## unsupported (0001) nanosheet of 6 cation layers taken from the wurtzite polymorph of GaN (P6_3mc), 2×2 supercell, 2 OH⁻ adsorbed on the positive surface and as many H⁺ on the negative surface per 35 Å² cell
r2SCAN+rVV10 results
remark: not checked against measurements; includes the effect of the field from its faces' net charge
excess stress per surface in the direction of the 6.37 Å cell edge (positive values tensile): -1.20 N/m
half the slab's total excess 2D stress perpendicular to the 6.37 Å lattice vector (tensile positive): -0.49 N/m
magnitude of the shear component of the excess stress per face along the 6.37 Å axis: 0.59 N/m